Computed values

With HISS, we obtain for H interstitial (H_i) near the interface, o-Hf0.5Zr0.5O2(100) on a-Al2O3 (site 0.2 Å deep in the orthorhombic Hf0.5Zr0.5O2 from interface 2, bound to 1 O (charge +1) or to 1 Al (charge -1)) (remark: one site in one model; its depth differs with its charge; the same calculation in HSE06 missed its lab check) a Fermi energy, from the orthorhombic Hf0.5Zr0.5O2 VBM, at which charge states +1 and -1 are equally stable of 4.44 eV.